CaSr2Te3 (Immm, #71) | r2SCAN+rVV10 and r2SCAN | strongest infrared line: 128 cm-1 | strongest infrared line's intensity: 290 km/mol | total infrared intensity: 1167 km/mol | highest polar longitudinal frequency: 198 cm-1
alpha-BiBr | r2SCAN+rVV10 and r2SCAN | strongest infrared line: 66 cm-1 | strongest infrared line's intensity: 93.8 km/mol | total infrared intensity: 249 km/mol | highest polar longitudinal frequency: 157 cm-1
In2SrSe4 (Cccm, #66) | r2SCAN+rVV10 and r2SCAN | strongest infrared line: 165 cm-1 | strongest infrared line's intensity: 295 km/mol | total infrared intensity: 1324 km/mol | highest polar longitudinal frequency: 242 cm-1
Lu(SeO3)F (P21/c) | DFT (r2SCAN) | strongest infrared line: 746 cm-1 | strongest infrared line's intensity: 598 km/mol | total infrared intensity: 3251 km/mol | highest polar longitudinal frequency: 872 cm-1
Fe-langasite NbFe3Sr3Si2O14 | r2SCAN+U and HSE06 | strongest infrared line: 845 cm-1 | strongest infrared line's intensity: 2781 km/mol | total infrared intensity: 20452 km/mol | highest polar longitudinal frequency: 1016 cm-1
InBiTe (Pnma, #62) | r2SCAN+rVV10 and r2SCAN | strongest infrared line: 131 cm-1 | strongest infrared line's intensity: 140 km/mol | total infrared intensity: 414 km/mol | highest polar longitudinal frequency: 177 cm-1
SnZn2O4 (Cmmm, #65) | DFT (r2SCAN) | strongest infrared line: 387 cm-1 | strongest infrared line's intensity: 1069 km/mol | total infrared intensity: 4172 km/mol | highest polar longitudinal frequency: 733 cm-1
V4Co3CaO12 (P1, #1) | r2SCAN+U and HSE06 | strongest infrared line: 262 cm-1 | strongest infrared line's intensity: 3490 km/mol | total infrared intensity: 33664 km/mol | highest polar longitudinal frequency: 829 cm-1
AlAuHf (F-43m, #216) | DFT (r2SCAN) | strongest infrared line: 163 cm-1 | strongest infrared line's intensity: 275 km/mol | total infrared intensity: 378 km/mol | highest polar longitudinal frequency: 262 cm-1
diopside-type MgCaGe2O6 | DFT (r2SCAN) | strongest infrared line: 779 cm-1 | strongest infrared line's intensity: 851 km/mol | total infrared intensity: 5885 km/mol | highest polar longitudinal frequency: 886 cm-1
SrZrP2O8 (P-1, #2) | DFT (r2SCAN) | strongest infrared line: 966 cm-1 | strongest infrared line's intensity: 1509 km/mol | total infrared intensity: 10448 km/mol | highest polar longitudinal frequency: 1218 cm-1
Al3CrO6 (Pc) | r2SCAN+U and HSE06 | strongest infrared line: 556 cm-1 | strongest infrared line's intensity: 1326 km/mol | total infrared intensity: 8343 km/mol | highest polar longitudinal frequency: 866 cm-1